Calculated properties

With r2SCAN+rVV10, we obtain for a freestanding ZrO2 membrane with (001) faces and 6 cation layers, derived from the polar oIII polymorph (Pca2_1) (polar along c, 1×2 in-plane supercell, 2 ion pairs adsorbed (OH⁻ on the positive side, H⁺ on the negative side), 1 substitutional calcium on zirconium sites and 1 oxygen vacancy per 53 Å² supercell, dopants in the cation plane nearest the positive polar surface) (remark: this method missed its lab check; the doped film is only metastable; includes a rearrangement of a face with the dopants in the middle) an E_seg(Ca) vs. slab center, negative means segregation is favored of -0.482 eV per Ca.